First-principles data

Compound	Symmetry	Case	Method	Remark	Result
W3VCrN5	R3m	at a pressure of 3 GPa	HSE12s	not the ground state	maximum site-projected spin moment 2.606 Bohr magnetons
GaIn3As2Sb2	Pm	-	optB88-vdW	doubtful: it includes the strain energy of another functional's geometry	E_form -0.1 eV per atom